Simulation summary

gas-phase dissociative ionization e⁻ + AlH(nBu) → Al(nBu)⁺ + H + 2 e⁻ / r2SCAN-D4//ωB97X-D3(BJ) (remark: not checked against measurements) / 0 K thermochemical threshold energy 9.20 eV
Ru (P63/mmc), Ru-site Mn at an ⟨a⟩ edge dislocation of the prismatic slip system, 1/3⟨11-20⟩(1-100) slip system, line direction ξ = [0001], 1 defect per 8.5 Å of line length / GGA-PBEsol (remark: the same calculation in r2SCAN missed its lab check in other metals) / defect–dislocation binding energy, positive for attraction 0.55 eV
CH3C(O)CHC(O)O adsorbed on Cu(111) / rev-vdW-DF2 / Bader charge on the adsorbate (net) -1.15 e / ΔΦ_ads at an area of 0.9 nm² per adsorbate -0.20 eV / upper end of the adsorbate's harmonic vibrational spectrum 3069 cm-1
zinc-blende SiGe, Ni_Si center, atomically ordered alloy, net magnetization 1 μB/cell (q = -1), 2 μB/cell (q = -2) / HSE06 (remark: the spin is unsure; such values missed their lab check) / emission linewidth at 0 K for electron capture by the -1 charge state 0.09 eV / emission FWHM at 0 K for hole capture in charge state -2 0.08 eV
O vacancy with added N near the interface of orthorhombic Hf0.5Zr0.5O2(100) on amorphous SiO2, 0.7 Å from interface 1, on the orthorhombic Hf0.5Zr0.5O2 side / HSE06 (remark: one site in one model) / net magnetic moment (spin only) in charge state 0 1 μB / minimum bond length at the N atom (N–Zr bond), charge state 0 2.088 Å / IAO atomic charge of N for the defect in charge state 0 -0.68 e / peak single-atom spin from Hirshfeld population analysis, on N, in the 0 charge state 0.74 μB
a-InGaZnO4, hydroxyl's O at an O vacancy holding two H (charge +2) / HSE06 ΔSCF on r2SCAN geometries (remark: a learned potential made the glass; some sites aren't minima in HSE06; some sites include a lasting rearrangement of the glass) / 1σ spread of the O 1s core-level binding-energy shift over 15 sites 0.48 eV
alpha-Al2O3 (R-3c), Zn on Al's site next to interstitial H, charge 0, atom: O with 3 Al at 1.82 to 1.88 Å and 1 Zn at 2.28 Å, 2.3 Å from the defect / r2SCAN ΔSCF (remark: such values missed their lab check) / O 1s BE shift vs. pristine crystal -0.49 eV / initial-state contribution to the O 1s core-level shift relative to the perfect crystal -0.42 eV / screening contribution to the O 1s binding-energy shift with respect to the pristine crystal -0.07 eV
gas-phase dissociative electron attachment e⁻ + MeCH=NH → CH3CHN⁻ + H, parent molecule: ethanimine / ωB97M-V//ωB97X-D3(BJ) (remark: not checked against measurements) / 0 K thermochemical threshold energy 3.22 eV
the aqueous cleavage of the Ge-H bond of GeH(GeH3)2-H (a cluster model of germanium) by F⁻, 1 further explicit water, etchant at 1 mol/L, direct path with no adduct / PBE0-D3(BJ)/SMD//B3LYP-D4 (remark: this method missed its lab check; with so few waters the separated reactants lie too high, so the etchant seems too reactive) / Gibbs free energy of the reactant complex relative to the separated reactants at 25 °C 25.7 kJ/mol / ΔG(separated reactants → TS) at 25 °C for Ge–H rupture accompanied by Ge–F formation and H transfer 148.8 kJ/mol / relative free energy of the product complex (PC) at 25 °C, with the sum of the isolated reactants set to zero 42.9 kJ/mol
HfZrO4 (Pc), vacancy of Hf, polar orthorhombic phase, Hf and Zr in alternate (001) planes, charge -1, spin 1/2, about C1 symmetry, nucleus: O with 1 O at 1.32 Å, 1 Hf at 2.26 Å and 1 Zr at 2.42 Å, 1.32 Å from the atom with the most spin / HSE06 (remark: the state is in doubt) / smallest-magnitude principal value of the ¹⁷O hyperfine tensor 18.9 MHz / oxygen-17 hyperfine interaction tensor eigenvalue with the middle absolute value 23.7 MHz / ¹⁷O A-tensor eigenvalue of largest magnitude -157 MHz / core contribution to the ¹⁷O Fermi contact term 47.8 MHz
La,Nb co-doped antipolar orthorhombic Pbca HfO2 with 12.5% La and 12.5% Nb on the cation sites, 0 GPa, Hf24La4Nb4O64 quasirandom supercell, single configuration / HSE06 on r2SCAN+rVV10 geometries (remark: not checked against measurements) / computed energy band gap (counting any defect levels) 4.12 eV
free pair of neutral cobalt and arsenic atoms, most stable electronic state found, E = 0 for the dissociated atoms / scalar-relativistic r2SCAN (remark: not checked against measurements; r2SCAN's free Co atom has a configuration that isn't the lowest in CCSD(T)) / interaction potential at an internuclear distance of 1.5 Å 6.291 eV / interaction potential at an internuclear distance of 1.6 Å 2.742 eV / interaction potential at an internuclear distance of 1.8 Å -0.971 eV / interaction potential at an internuclear distance of 2 Å -2.196 eV
breakdown of CH2C already adsorbed on Co/Si-terminated CoSi(100) into CH2* and adsorbed C / harmonic transition-state theory on RPBE//rev-vdW-DF2 / log10 kf(200 °C) in s⁻¹ -6.9 / log10 kf(300 °C) in s⁻¹ -3.4 / log10 kf(400 °C) in s⁻¹ -1.0
gas-phase TaH4 fragmenting into TaH3 and atomic hydrogen / B2GP-PLYP-D3(BJ)//ωB97X-D3(BJ) (remark: not checked against measurements) / bond cleavage energy at 0 K 2.97 eV
TaH3_ads → TaH2_ads + H_ads on silicon-terminated TaSi2(10-12) / rev-vdW-DF2 (remark: this method missed its lab check; the surface itself rearranges) / barrier height from the adsorbed reactant to the transition state 0.39 eV
gaseous cyclo[C(CCH2)CHCHCHCH], 10 Pa in 100 Pa of N2 / unimolecular rate theory on ωB97M-V//PBE0-D3(BJ) (remark: this method missed its lab check on main-group rates; faster routes may be missing) / log10(k_max / s⁻¹) for total one-step unimolecular decomposition at 100 °C, with k_max an upper bound -31.1 / log10(k_max / s⁻¹) for total one-step unimolecular decomposition at 200 °C, with k_max an upper bound -20.9 / log10(k_max / s⁻¹) for total one-step unimolecular decomposition at 300 °C, with k_max an upper bound -14.3 / log10(k_max / s⁻¹) for total one-step unimolecular decomposition at 400 °C, with k_max an upper bound -9.6 / lower bound on the temperature at which the total one-step unimolecular decomposition rate reaches 0.01 s⁻¹ 660 °C